Simulation summary

Calculations on an O atom (bonded to 3 In; 3.80 Å from the defect) at an O vacancy with one H 3.0 Å away (charge -1; as H on metal; the missing O was bonded to 1 Ga and 2 Zn; the metals nearest to the vacant site are Ga at 1.6 Å, Zn at 1.7 Å, Zn at 2.0 Å, Zn at 3.0 Å and Zn at 3.2 Å) in amorphous multicomponent oxide with In, Ga and Zn cations in a mole ratio of 5:1:3 with HSE06 on r²SCAN geometries (remark: such values missed their lab check; a learned potential made the glass; it may ionize in a larger cell; metals trap two of the electrons, and in HSE06 such forms are almost never as stable as charge +1) yield a ¹⁷O quadrupole coupling constant (C_Q) of 5.23 MHz.